First-principles data

* tetragonal ZnCdMg2O4 [P4mm]: MACE-MPA-0 (machine-learned potential) volume 11.1 Å³/atom
* RuCu2Al6 [P-3m1], (10-10) surface, 3.5 Å film: r2SCAN work function 4.13 eV
* orthorhombic Ga3AsSb2(100) slab [Imm2], t_film = 4.3 Å: HSE06 electron affinity 3.59 eV
* NiGa2S4 (nickel thiogallate), two-dimensional structure: r2SCAN lattice constant a 3.626 Å, height between the outermost atoms 8.836 Å
* Fe3CoB2 [Fmm2], neutral Co-on-Fe antisite (next to 4 B, 4 Co and 7 Fe), 36-atom cell: PBE density of states within about 0.4 eV of the Fermi level 0.797 states/eV per atom, spin polarisation near the Fermi level -22.57 %, net spin moment of the cell 38.22 μB, largest spin moment on one atom 2.000 μB
* ZrO2 [P42/nmc], (100) surface, 10.8 Å film: PBEsol (remark: doubtful: the cells may differ in a second way, such as a distortion that only some of them made, so their differences needn't come from the stated change) mean distance to the nearest neighbour 2.026 Å, distance between the film's outermost nuclei 9.393 Å, shortest distance between two atoms 1.994 Å
* FeTi2S4 [C2/m]: LDA shortest distance between two atoms 2.231 Å
* pyrite iron disulphide(001) slab, t_film = 5.3 Å: LDA (remark: doubtful) surface energy 1.55 J/m2
* Be2Zn4S3Se3 [Cm]: PBEsol (remark: doubtful) hole mass (harmonic mean over directions) 0.388 m_e
* monoclinic ordered Sc0.8Al0.2N [C2/m]: PBE (remark: doubtful: the gap is so narrow that the bands may be inverted) mean electron effective mass 0.27 m_e
* Nb2CN [Imm2], O substituting for N, 1 in 8: PBE substitution energy -2.02 eV
* L11 PtCu [R-3m], (11-20) surface, 8.2 Å film: r2SCAN (remark: doubtful: it includes the strain energy of another functional's geometry) surface energy 2.15 J/m2
* monoclinic WNbS4 [Cm], two-dimensional structure, 2-layer: rev-vdW-DF2 density of states within about 0.2 eV of the Fermi level 0.466 states/eV per atom
* Bi2Te3 (dibismuth tritelluride), two-dimensional structure: PBE ionization energy 5.45 eV
* cubic SiO2 (silicon(IV) oxide) [P2_13], V(Si) (q = 0) (site 1 of 2), simulation box of 24 atoms: r2SCAN+rVV10 net spin moment of the cell 4 μB, largest spin moment on one atom 0.742 μB
* monoclinic GaAlSc2O6 [Cm]: r2SCAN energy of mixing from ScAlO3 and ScGaO3 in the Cm structure -6.232 meV/atom
* hexagonal HgSbTe2 [P-6m2]: MACE-MPA-0 (machine-learned potential) volume 38.3 Å³/atom
* hexagonal Hf3CN2(10-10) slab [P6_322], t_film = 14.2 Å: PBE (remark: doubtful: it includes the strain energy of another functional's geometry) surface energy 3.18 J/m2
* antifluorite dimagnesium plumbide(110) slab, t_film = 19.6 Å: r2SCAN (remark: doubtful: it includes the strain energy of another functional's geometry) surface energy 0.60 J/m2
* HfSSe [P3m1], As substituting for Se (site 4 of 5), 20% As: PBE+D3(BJ) lattice constant a 3.622 Å, lattice constant c 29.63 Å, mean distance from the doped site to its 3 nearest neighbours 2.787 Å, change in volume per atom -1.802 %
* tetragonal SnZrLaKO6 [I4/mmm]: r2SCAN+D3(BJ)-ATM (remark: doubtful) mean electron effective mass 3.39 m_e
* rhombohedral SrHfSbBi(11-20) slab [R3m], t_film = 6.4 Å: PBEsol mean distance to the nearest neighbour 2.965 Å, distance between the film's outermost nuclei 5.005 Å, shortest distance between two atoms 2.849 Å
* triclinic SiGe3S4Se4 [P1], V(S) (q = 0) (site 4 of 4), simulation box of 36 atoms: r2SCAN0 calculated widest gap near the Fermi level 2.845 eV, calculated gap between filled and empty levels 2.845 eV
* tetragonal Cu2Pt2Te3S [I4/mmm]: PBE density of states within about 0.4 eV of the Fermi level 0.538 states/eV per atom
* C15 Al2Ca [Fd-3m], Al(Ca) (q = 0), 24-atom cell, Al-rich growth conditions: r2SCAN formation energy 0.85 eV
* rhombohedral GeSb2SeTe3 [R3m], two-dimensional structure, 1-layer: LDA+SOC (remark: doubtful: it includes the strain energy of another functional's geometry) formation energy -0.08 eV/atom
* monoclinic WTiZrHfSi8 [P2]: PBE density 6.655 g/cm³, mean distance to the nearest neighbour 2.575 Å, lattice constant a 6.076 Å, lattice constant b 4.906 Å, lattice constant c 6.082 Å, β of the conventional cell 91.93 °
* rhombohedral bismuth iron oxide, V(Bi) (q = 0), pure-element reservoirs, 30-atom supercell: PBE formation energy 3.57 eV
* tetragonal Ga3K2 [I4/mmm]: r2SCAN volume 27.3 Å³/atom
* cubic ordered InSb0.25As0.75 [P-43m]: CHGNet 0.3.0 (machine-learned potential) highest zone-centre vibration of the computed cell 121.4 cm⁻¹, energy of mixing from InAs and InSb in the F-43m structure 3.072 meV/atom
* GaAs, (110) film, about 10 Å thick: r2SCAN+rVV10 electron affinity 4.21 eV
* W3Ge2Si4 [C2/m], (001) surface, 13.5 Å film: PBEsol surface energy 2.93 J/m2